formula  space group  system  theory  result
Zr4TiZn5  P4/mmm  (110) surface, 4.6 Å film  DFT (PBEsol)  vacuum work function 4.16 eV
Zn2MgSrF8  Cmmm  Ga incorporated on the Zn sublattice (Ga_Zn), substituted fraction x = 1/8  DFT (PBEsol)  theoretical largest energy gap near the Fermi level 4.305 eV; theoretical HOMO-LUMO gap 0.000 eV
K3Ag3Sb2  R-3m  neutral Ag vacancy, 32-atom cell  DFT (r2SCAN)  mean outward NN displacement Δr around the defect 0.121 Å; maximum change in position of a host atom 0.184 Å
Ag8In3  C2/m  (100) surface, 13.5 Å film  DFT (PBEsol)  density of states within about 0.2 eV of the Fermi energy 0.339 states/eV per atom
Al3GaN3Sb  P3m1  -  hybrid DFT (HSE06)  density of states within about 0.2 eV of the Fermi energy 0.107 states/eV per atom
A15 Nb3Si  Pm-3n  Mn substituting for Si, 25% Mn  DFT (r2SCAN)  density of states within about 0.4 eV of the Fermi energy 0.857 states/eV per atom
ZnHfMg(100)  P4/nmm  film thickness 6.4 Å  DFT (r2SCAN)  vacuum work function 3.53 eV
AlZn2Pd5(100)  I4/mmm  film thickness 6.0 Å  DFT (r2SCAN)  theoretical band-gap energy 0.00 eV